Within r²SCAN with spin-orbit coupling in second variation, MnReCl6 (R3) is found to have a K (r2SCAN) of -0.58 MJ/m³, an E_MAE/magnetic atom (r2SCAN) of -0.350 meV and an orbital magnetic moment of the most magnetic atom (r2SCAN) of 0.005 μB.
Within PBE, ilmenite-type MnSnO3 (R-3) is found to have a max. atomic moment of 4.05 μB, a saturation magnetization of 0.00 T and an energy of the lowest non-ferromagnetic order relative to the ferromagnetic state of -40 meV per magnetic atom.
Pr6Fe13Sb (I4/mcm) was studied in r²SCAN (remark: 4f moments left out), where its magnetization M equals 0.0 Bohr magnetons per atom.
Within HSE06, TlBaO2I (Cmcm) is found to have a magnetization M of 0.0 Bohr magnetons per atom.